Simulation summary

Q: What does GGA-PBEsol give for Nb4Co3Rh [Fmm2] (remark: doubtful: the cell and its end members may not have kept one structure)?
A: The energy of mixing from NbRh and NbCo in the Pmma structure is 30.16 meV/atom.

Task: estimate the r²SCAN result for VMo₂CrN₄ [P6̄m2].
Answer: volume 9.1 Å³/atom